Computed values

| formula | case | method | remark | result |
|---|---|---|---|---|
| aqueous cleavage of the Ti-N bond of Ti(NH2)3-NHTi(NH2)3 (a cluster model of a nitrogen-rich nitride of Ti) by HF with H3O⁺ | explicit solvation by 3 extra waters, 1 molar etchant in preassociated form, bond from metal to entering group formed first | PBE0-D3(BJ)/SMD//B3LYP-D4 | this method missed its lab check; the change with temperature is unreliable; the metal has fewer neighbors than in many solids, so may react far more easily than its film; the metal may hold too few waters; ωB97M-V's barriers on metals are below measured ones; forms with a further bridge, which can be much lower, were left out | log10 of the Eyring rate per bond in s⁻¹ (80 °C, 1 mol/L of preassociated etchant) 6.1 |
| aqueous-phase HO2⁻ oxidation of the Si-H bond, with SiH(NH2)2-H as a cluster model of hydrogen-rich nitride or polysilazane | 3 extra explicit H2O, [etchant] = 1 M, multistep oxidation pathway | LC-ωPBE-D3(BJ)/SMD//B3LYP-D4 | this method missed its lab check; the change with temperature is unreliable; probably overstates the barrier, as another protonated group would leave first | log10 of the Eyring rate per bond in s⁻¹ (80 °C, 1 mol/L of etchant) -1.0 |
| cleavage of the Si-C bond in SiF3-CH2OH by aqueous F⁻, a cluster model for as-deposited and plasma-treated low-k dielectrics | explicit solvation by 3 further H2O, 1 mol dm⁻³ etchant, by an associative mechanism | LC-ωPBE-D3(BJ)/SMD//B3LYP-D4 | this method missed its lab check; the change with temperature is unreliable | log10 of the Eyring rate per bond in s⁻¹ (80 °C, 1 mol/L of etchant) -5.7 |
| the aqueous cleavage of the Ge-Ge bond of Ge(GeH3)2(OH)-GeH3 (a cluster model of germanium) by water (helped by NH3) | 3 further explicit waters, etchant at 1 mol/L, associative path | ωB97M-V/C-PCM//B3LYP-D4 | this method missed its lab check; the change with temperature is unreliable; ωB97M-V's barriers for Ge and SiGe are far above those from measured etch rates | log10 of the Eyring rate per bond in s⁻¹ (80 °C, 1 mol/L of etchant) -6.5 |
| Si-Si bond-cleavage reaction of Si(OH)3-SiH2BH3⁻ with OH⁻ in aqueous medium (B-doped Si cluster model) | explicit solvation by 3 further H2O, 1 mol dm⁻³ etchant, by an associative mechanism | LC-ωPBE-D3(BJ)/SMD//B3LYP-D4 | this method missed its lab check; the change with temperature is unreliable; continuum solvation is poor at so high a charge | log10 of the Eyring rate per bond in s⁻¹ (80 °C, 1 mol/L of etchant) -3.3 |
| GeH2(GeH3)-GeH3 + H2O2 reaction in water (Ge–Ge bond oxidation, Ge cluster model) | oxidation by a one-step mechanism, 1 mol dm⁻³ etchant, 6 explicit water molecules added | LC-ωPBE-D3(BJ)/SMD//B3LYP-D4 | this method missed its lab check; the change with temperature is unreliable; ωB97M-V's barriers for Ge and SiGe are far above those from measured etch rates | log10 of the Eyring rate per bond in s⁻¹ (80 °C, 1 mol/L of etchant) -18.8 |
| aqueous oxidation of the Si-Si bond of SiF3-SiH2BH3⁻ (a cluster model of boron-doped silicon) by peracetic acid | 3 extra explicit H2O, [etchant] = 1 M, multistep oxidation pathway | ωB97M-V/C-PCM//B3LYP-D4 | this method missed its lab check; the change with temperature is unreliable | log10 of the Eyring rate per bond in s⁻¹ (80 °C, 1 mol/L of etchant) -0.8 |
| the aqueous cleavage of the Sc-N bond of Sc(OH)2(H2O)-NHSc(OH)2(H2O) (a cluster model of ScN) by HF2⁻ | 3 further explicit waters, etchant at 1 mol/L, a path on which the metal first binds the new group | ωB97M-V/C-PCM//B3LYP-D4 | this method missed its lab check; the change with temperature is unreliable; the metal has fewer neighbors than in many solids, so may react far more easily than its film; the metal may hold too few waters; ωB97M-V's barriers on metals are below measured ones; forms with a further bridge, which can be much lower, were left out | log10 of the Eyring rate per bond in s⁻¹ (80 °C, 1 mol/L of etchant) 4.9 |
| GeH2(GeH3)-GeH3 + HOCl reaction in water (Ge–Ge bond oxidation, Ge cluster model) | oxidation by a one-step mechanism, 1 mol dm⁻³ etchant, 3 explicit water molecules added | PBE0-D3(BJ)/SMD//B3LYP-D4 | this method missed its lab check; the change with temperature is unreliable; B3LYP-D4 and ωB97M-V disagree, so the saddle may be misplaced; only the oxidant's O transfer was searched, and its Cl transfer may be much faster; ωB97M-V's barriers for Ge and SiGe are far above those from measured etch rates | log10 of the Eyring rate per bond in s⁻¹ (80 °C, 1 mol/L of etchant) -5.8 |
| the aqueous cleavage of the Ge-O bond of Ge(OH)3-OGe(OH)3 (a cluster model of GeO2) by H3PO4 | 6 further explicit waters, etchant at 1 mol/L, associative path | LC-ωPBE-D3(BJ)/SMD//B3LYP-D4 | this method missed its lab check; the change with temperature is unreliable; B3LYP-D4 and ωB97M-V disagree, so the saddle may be misplaced | log10 of the Eyring rate per bond in s⁻¹ (80 °C, 1 mol/L of etchant) 4.6; log10 of the Eyring rate per bond in s⁻¹ (160 °C, 1 mol/L of etchant) 3.7 |
| aqueous-phase hydrolysis of the Si-Ge linkage by H3O⁺ in the SiH(OH)2-GeH3 cluster representing SiGe | direct mechanism with no adduct intermediate, 3 additional explicit waters, etchant concentration 1 mol/L | LC-ωPBE-D3(BJ)/SMD//B3LYP-D4 | this method missed its lab check; the change with temperature is unreliable; probably too high, as the hydronium must stay beside the bond; ωB97M-V's barriers for Ge and SiGe are far above those from measured etch rates | log10 of the Eyring rate per bond in s⁻¹ (80 °C, 1 mol/L of etchant) -9.4; log10 of the Eyring rate per bond in s⁻¹ (160 °C, 1 mol/L of etchant) -7.2 |
| aqueous-phase silicon–nitrogen bond scission by two HF in silicon nitride modeled as the Si(NHSiH3)2(NH2)-NH2 cluster | 3 additional explicit water molecules, 1 M preassociated etchant, associative pathway | r2SCAN-D4/SMD//B3LYP-D4 | this method missed its lab check; the change with temperature is unreliable; ωB97M-V's Si-N barriers are far below those from measured etch rates | log10 of the Eyring rate per bond in s⁻¹ (80 °C, 1 mol/L of preassociated etchant) 7.5 |
| Y–O scission reaction between HF and a water-solvated yttrium silicate cluster (Y(OH)2(H2O)-OSi(OH)3) | extra explicit waters: 3, etchant: 1 M, path: new group binds to the metal first | PBE0-D3(BJ)/SMD//B3LYP-D4 | this method missed its lab check; the change with temperature is unreliable; the metal has fewer neighbors than in many solids, so may react far more easily than its film; the metal may hold too few waters; ωB97M-V's barriers on metals are below measured ones; forms with a further bridge, which can be much lower, were left out | log10 of the Eyring rate per bond in s⁻¹ (80 °C, 1 mol/L of etchant) 7.8 |
| the aqueous cleavage of the Hf-N bond of HfF3-NH2 (a cluster model of the oxidised surface of a nitride of Hf) by OH⁻ | 3 further explicit waters, etchant at 1 mol/L, hydrolysis | DLPNO-CCSD(T)/CBS//B3LYP-D4 plus ωB97M-V/SMD solvation | this method missed its lab check; the change with temperature is unreliable; the metal has fewer neighbors than in many solids, so may react far more easily than its film; the metal may hold too few waters; ωB97M-V's barriers on metals are below measured ones | log10 of the Eyring rate per bond in s⁻¹ (80 °C, 1 mol/L of etchant) 4.4 |
| Ti–O scission reaction between H3PO4 and a water-solvated titanium silicate cluster (TiF3-OSi(OH)3) | extra explicit waters: 3, etchant: 1 M, path: new group binds to the metal first | r2SCAN-D4/SMD//B3LYP-D4 | this method missed its lab check; the change with temperature is unreliable; the metal has fewer neighbors than in many solids, so may react far more easily than its film; the metal may hold too few waters; ωB97M-V's barriers on metals are below measured ones; forms with a further bridge, which can be much lower, were left out | log10 of the Eyring rate per bond in s⁻¹ (80 °C, 1 mol/L of etchant) 5.2; log10 of the Eyring rate per bond in s⁻¹ (160 °C, 1 mol/L of etchant) 6.5 |
| aqueous cleavage of the Si-N bond of Si(OSiH3)(NH2)2-NHSiH3 (a cluster model of silicon oxynitride) by HO2⁻ (keeping its O-O bond) | explicit solvation by 3 further H2O, 1 mol dm⁻³ etchant, by an associative mechanism | PBE0-D3(BJ)/SMD//B3LYP-D4 | this method missed its lab check; the change with temperature is unreliable; ωB97M-V's Si-N barriers are far below those from measured etch rates | log10 of the Eyring rate per bond in s⁻¹ (80 °C, 1 mol/L of etchant) 4.3 |